At the DFT-HSE06 level, a defect pair of a Si vacancy and O incorporated on the C sublattice (V_Si–O_C) in β-SiC (energetically preferred configuration in each charge state) (remark: the spin is unsure; not checked against measurements) shows an acceptor level (0/-) above Ev of 2.18 eV, a pressure dependence of the (0/-1) level above EV, d(ET − EV)/dP of 4 meV/GPa and a linear pressure coefficient of E_CBM − ε(0/-1) of -6 meV/GPa. At the DFT-HSE06 level, a defect pair of Te at a substitutional site and As at a substitutional site (Te_Si–As_Si) in diamond cubic Si in Fd-3m (energetically preferred configuration in each charge state) shows a relaxation volume of the defect with charge +1, electron chemical potential at the VBM of 15.0 Å3, an Ω_rel for q = +1 with EF at the conduction-band minimum of 12.2 Å3, a strain derivative of the defect formation energy, dE_f/dε, for biaxial tension in the (001) plane, q = +1, EF at the VBM of -115 meV/%, a rate of change of the formation energy with uniaxial-stress tensile strain along [110], q = +1, Fermi energy at the valence band edge, lowest value over orientations of -80 meV/% and a strain coefficient of the formation energy (tension positive) for uniaxial loading along [110] with free lateral relaxation, most positive over orientations, charge +1, Fermi level at EV of -28 meV/%. According to r²SCAN with semicore states, a Zn atom (bonded to 4 O at 1.85 to 2.08 Å) in Ga-Zn-O in the amorphous phase (Ga:Zn at. ratio 1:2) (defect-free, melt-quenched sample 3) (remark: such values missed their lab check; a learned potential made the glass; the sign means little, as η is near 1) has a nuclear quadrupole coupling constant C_Q of ⁶⁷Zn of 27.5 MHz. According to RPBE, diffusion of the N vacancy in bulk rock-salt ZrN (remark: not checked against measurements) has a diffusion barrier of 3.22 eV. According to LAK on r²SCAN geometries, an O atom (bonded to 3 Ga; 2.70 Å from the defect) at interstitial H (charge -1; as a hydroxyl; nearest metals Ga at 2.3 Å, Ga at 2.4 Å, Ga at 2.6 Å, Zn at 2.7 Å and Ga at 3.1 Å) in Ga-Zn-O in the amorphous phase (Ga:Zn at. ratio 5:1) (remark: such values missed their lab check; a learned potential made the glass; metals trap two of the electrons) has a C_Q (e²qQ/h) of ¹⁷O of 5.95 MHz. At the r²SCAN on r²SCAN+rVV10 geometries level, a C atom (bonded to H and 2 C, and to W of the surface; C-C 1.49 to 1.50 Å, C-surface W 2.36 Å) of intact adsorbed RuCp2 on bare (110)-oriented tungsten surface (θ = 0.88 nm⁻²) (remark: partly dissociated, with a bond stretched by over 18%) shows a net Bader charge of the carbon atom in the ground state of -0.35 e, a q_Bader(C) with the core hole (hole charge included) of -1.20 e and a Bader electrons gained by the adsorbate upon core-hole creation (overestimates the charge transfer) of 0.85. According to r²SCAN+rVV10 with HSE06 band edges, N incorporated on the As sublattice (N_As) in tetragonal Al2SbAs in P-4m2 (ordered alloy, under the most favorable growth conditions for the defect, Δμ_N = -2.87 eV and Δμ_As = -0.74 eV relative to the elemental phases) (remark: not checked against measurements) has a formation energy E_f of the defect with charge 0 for a Fermi level at the top of the valence band of 2.70 eV and a midgap formation energy of 2.70 eV. According to RPBE//r²SCAN+rVV10, the etch step (*CH2)Si(CH3)3 + HF(g) + NH3(g) → *CH3 + NH3(g) + SiF(CH3)3(g) (HF breaking the last Si-C back bond, with NH3 as the proton's relay) on (101)-oriented α-cristobalite SiO2 with 4.9 single surface silanol groups per square nanometer (cell area 1.63 nm²) (remark: r2SCAN+rVV10 missed its lab check on barriers; a barrierless path may exist; the saddle covers only part of the step) has a barrier height ΔE‡ above the adsorbed pre-reaction complex of 2.22 eV, an ETS (relative to separated reactants) of 1.19 eV and a transition-state energy relative to the adsorbed products of 3.02 eV. At the LAK ΔSCF on r²SCAN geometries level, an O atom (of a hydroxyl; neighbours Ga at 1.92 Å (which has 4 O), Zn at 2.05 Å (4 O), Zn at 2.16 Å (4 O); H at 1.005 Å; 1.01 Å from the defect) at an O vacancy holding two H (charge +2; as one H on metal and a hydroxyl; the missing O was bonded to 4 Zn; nearest metals Zn at 1.8 Å, Zn at 2.1 Å, Zn at 2.7 Å, Zn at 2.9 Å and Ga at 3.5 Å) in amorphous In-Ga-Zn-O (In:Ga:Zn = 1:3:6) (remark: a learned potential made the glass; without the cell's charged background, about 0.2 eV higher per unit of positive charge) shows a XPS chemical shift ΔEb of the O 1s level relative to its mean in the defect-free film of 2.14 eV. According to DFT-r2SCAN, Ga-doped layered hexagonal ZnO with charge-compensating cation vacancies (Ga on 4.17%, vacancies on 2.08% of cation sites), layers held flat (0 GPa, Zn45Ga2O48 quasirandom supercell, single configuration) (remark: the same calculation in HSE06 missed its lab check) has a calculated bandgap energy (counting any defect levels) of 1.36 eV. According to ωB97X-D3(BJ), the gas-phase reaction Ta(N(CH3)2)5 + SiH3OH → Ta(N(CH3)2)4(OSiH3) + HN(CH3)2 (second reactant: a molecular model of a lone silanol, in its smallest model; surface modeled: silica) has a d(Ta-N) for the reacting bond of reactant 1 of 2.02 Å, a Mayer bond order of the reacting Ta-N bond in the first reactant of 1.10, a q(Ta) (Hirshfeld, reactant 1) of 0.73 e, a second reactant's reacting H–O bond length of 0.96 Å and a Mayer bond order in reactant 2 of the H–O bond involved in the reaction of 0.94. According to HISS, oxygen vacancy near the a-La2O3/a-SiO2 interface (distance to interface 1 = 4.1 Å, in a-La2O3, La coordination number 4) (remark: one site in one model; a nearby site is lower; a lower state of another sort isn't counted; a lower structure may be missing; the same calculation in HSE06 missed its lab check) has an E(+2/+1) − EV, with EV of amorphous La2O3 of 3.69 eV. At the r²SCAN on HSE06 geometries level, a defect pair of a P vacancy and Mg incorporated on the In sublattice (V_P–Mg_In) in cubic InP in F-43m (charge +1, spin 1/2, about C3v symmetry, nucleus: P with 4 In at 2.55 to 2.56 Å, 6.31 Å from the atom with the most spin, mean of 6 alike) (remark: this charge is never the stable one) shows a net spin within the atom's Voronoi cell of 0.005 electrons. At the r²SCAN on r²SCAN+rVV10 geometries level, 2H-MoSe2:O (P63/mmc, 6.25% Se-site substitution, [O] = 2.0×10²¹ cm⁻³) (layered bulk, neutral dopants in a periodic supercell, undoped r2SCAN+rVV10 lattice parameters, without SOC) (remark: not checked against measurements) shows an energy of the lowest split conduction-band-edge level in the doped crystal relative to the undoped edge of 0.063 eV, an unfolded spectral weight of the lowest component of the split conduction band minimum of 55 %, a shift of the second-lowest split CBM level upon doping of 0.129 eV, a spectral weight carried by the second-lowest level arising from the conduction-band-edge splitting of 12 %, a dopant-induced energy shift of the third-lowest level arising from conduction-band-edge splitting of 0.260 eV and a spectral weight of the third-lowest level into which the conduction band edge splits of 18 %. According to optB88-vdW//rev-vdW-DF2, MoO2(acac)2 adsorbed on Mo(110) precovered with 9.1 CO per nm² (1.75 nm² cell, acac: acetylacetonate) (remark: the same calculation in rev-vdW-DF2 missed its lab check on clean surfaces) has an adsorbate binding energy (negative = attractive) of -3.94 eV. According to r²SCAN on HSE06 geometries, W incorporated on the Ga sublattice (W_Ga) in beta-Ga2O3 in C2/m (charge 0, spin 3/2, on the Ga site with 6 O at a mean 2.00 Å, about Cs symmetry, nucleus: Ga with 4 O at 1.83 to 1.87 Å, 3.43 Å from the atom with the most spin, mean of 2 alike) has a CQ(⁶⁹Ga) of 15.0 MHz and a net spin within the atom's Voronoi cell of 0.004 electrons. According to ωB97X-D3(BJ), an intermediate of the gas-phase silylation Cu(dmap)2 + SiHCl3 → Cu(SiCl3)(dmap) + Hdmap (doublet, whose only reacting bonds are the old Cu-O and the new H-O; Hdmap: 1-dimethylamino-2-propanol, dmap: 1-dimethylamino-2-propoxide) has an entropy difference ΔS vs. free reactants (298 K, 1 bar) of -173.5 J/(mol K), a Cu–Cl distance for the extra bond between the two reactants of 2.69 Å, a MBO(Cu–Cl) for the additional bond between reactants 1 and 2 of 0.26, a net Hirshfeld charge on the first reactant moiety of 0.43 e and a net unpaired spin population on the atoms from the first reactant of 1.00. According to DFT-r2SCAN, Re incorporated on the Ir sublattice (Re_Ir) in cubic IrAl in Pm-3m (remark: not checked against measurements; the ideal crystal is unstable in this method; may not be converged with the cell's size) has a solution energy of Re relative to bulk Re and bulk Ir of 0.85 eV. At the r²SCAN+rVV10 with PBEsol's Born charges and ε∞ level, the anatase polymorph of TiO2 with 2 In and 1 Mo incorporated substitutionally at Ti sites for every 16 formula units (lowest-energy arrangement identified, zero stress, space group C2, ideal anatase setting with a ≤ b, monodomain, clamped (constant-strain) response at 0 K) (remark: this method missed its lab check; functionals disagree over twofold along one direction; functionals disagree on whether it's polar; the cell is polar, so this may be a frozen ferroelectric's response) shows an average static permittivity ⟨εs⟩ of 49.8, an εa(0) of 62.2, an εb(0) of 62.2 and an εc(0) of 24.8. At the DFT-r2SCAN level, an excess Sc atom dissolved in OSG (SiCOH) with 1 methyl : 3 Si (q = +2, ensemble mean over amorphous models, lowest-energy site in each) (remark: this method missed its lab check; the glass is a bond-switching model) shows a shortest interatomic distance from Sc of 2.25 Å. At the DFT-HSE06 level, Os incorporated on the Al sublattice (Os_Al) in alpha-Al2O3 in R-3c (charge -2, spin 1/2, about C1 symmetry, nucleus: O with 3 Al at 1.75 to 1.86 Å and 1 Os at 2.28 Å, 2.28 Å from the atom with the most spin) (remark: this charge is never the stable one) shows a ¹⁷O isotropic hyperfine coupling constant of -110 MHz, a ¹⁷O anisotropic HFCC A_aniso (A∥ = A_iso + 2A_aniso) of -12.3 MHz, a ¹⁷O NQCC of 2.31 MHz, an EFG asymmetry parameter η of 0.62, a net spin within the atom's Voronoi cell of 0.089 electrons and an integrated s spin density inside the atomic PAW sphere of 0.012 electrons. According to PBE0-D3(BJ)/SMD//B3LYP-D4, the aqueous oxidation of the Si-Ge bond of SiH2-Ge on an edge of a ten-atom cage cut from silicon and capped with H, as on a (100) face, with Si elsewhere (a cluster model of SiGe) by peracetic acid (microsolvated by 3 additional waters, 1 mol/L etchant, concerted oxidation) (remark: this method missed its lab check; the change with temperature is unreliable; a structure keeps a stray imaginary mode; ωB97M-V's barriers for Ge and SiGe are far above those from measured etch rates) has a per-bond log10 TST rate (rate in s⁻¹) for 1 M etchant at T = 80 °C of -3.7. According to r²SCAN on HSE06 geometries, Ti incorporated on the Al sublattice (Ti_Al) in wurtzite AlN in P63mc (charge -1, spin 1, about C3v symmetry, nucleus: Al with 4 N at 1.89 to 1.93 Å, 4.73 Å from the atom with the most spin) has an aluminum-27 nuclear quadrupole coupling eQV_zz/h of 2.39 MHz and a net spin within the atom's Voronoi cell of 0.002 electrons. At the DFT-HSE06 level, an As vacancy near the interface of pseudomorphic In0.5Al0.5As on In0.5Ga0.5As(001) (5.1 Å deep in In0.5Al0.5As from interface 1, site coordinated by 2 Al and 2 In) (remark: one site in one model; one charge is only metastable; this method missed its lab check; includes rebonding) shows a vertical charge transition level above the In0.5Ga0.5As VBM (charge 0 → -1) of 1.16 eV, a structural relaxation energy after vertical charging, q = 0 to q = -1 of 0.50 eV, a vertical charge transition level above the In0.5Ga0.5As VBM (charge -1 → 0) of 0.11 eV, a structural relaxation energy after vertical charging, q = -1 to q = 0 of 0.55 eV and a 1D configuration coordinate offset ΔQ, charge states 0/-1 of 11.5 amu^½ Å.